r2SCAN+D3(BJ) run on hexagonal Ti3InN2 (P6_3/mmc, no. 194) finished: DOS within ~0.4 eV of E_F = 0.501 states/eV per atom
HISS run on Mg5GaSn (P4/mmm) (remark: doubtful) finished: DOS within ~0.4 eV of E_F = 0.216 states/eV per atom
PBEsol run on cubic Ti3Zn3N (Fd-3m, no. 227), Cu incorporated on the Zn sublattice (12-fold site), 1-in-12 replacement finished: DOS within ~0.4 eV of E_F = 0.727 states/eV per atom
HSE06 run on Ta3V3Rh2 (R32), neutral Rh vacancy, 32-atom cell finished: DOS within ~0.4 eV of E_F = 0.633 states/eV per atom
BLYP run on Ti7AgC8 (P4/mmm), far pair finished: DOS within ~0.4 eV of E_F = 0.239 states/eV per atom
HSE06 run on tetragonal Ba3Mg4Zn4 (I-42m, no. 121), Sr incorporated on the Ba sublattice, 1-in-9 replacement finished: DOS within ~0.4 eV of E_F = 0.703 states/eV per atom
PBEsol run on L12 Ni3In, Pd incorporated on the Ni sublattice, 1-in-24 replacement finished: DOS within ~0.4 eV of E_F = 1.135 states/eV per atom, DOS spin polarization near E_F = -27.93 %, total spin moment m_s of the cell = 5.552 Bohr magnetons, largest atomic spin magnetic moment = 0.275 Bohr magnetons
PBEsol run on Co3Si (P63/mmc), Re substituting for Co, 1 in 18 finished: DOS within ~0.4 eV of E_F = 1.272 states/eV per atom